Calculated properties

| Crystal | System | Functional | Remark | Isotropic Ga-69 hyperfine coupling of the atom with the most spin (charge state 0) [MHz] |
|---|---|---|---|---|
| an As vacancy near the interface of Al2O3 on As-terminated GaAs(001) | 6.5 Å into the GaAs from interface 1, the upper As-terminated (001) face of GaAs against Al2O3, at a site bonded to 4 Ga | HSE06 | one site in one model; this method missed its lab check | 1858.1 |